[PBEsol on r2SCAN geometries] platinum dialuminide (PtAl2) (Fm-3m), vacancy-mediated migration of silver, replacing aluminum, with an aluminum-site vacancy as its partner (remark: the same calculation in r2SCAN missed its lab check): activation energy of diffusion at a fixed vacancy concentration = 0.88 eV
[DFT-r2SCAN] Ru2Al3 (I4/mmm), vacancy-mediated migration of silicon, starting from an Si_Ru–V_Ru pair, whose minimum-energy arrangement puts Si on the Al sublattice (remark: this method missed its lab check; may not be converged with the cell's size; an upper bound): activation energy of diffusion at a fixed vacancy concentration = 2.02 eV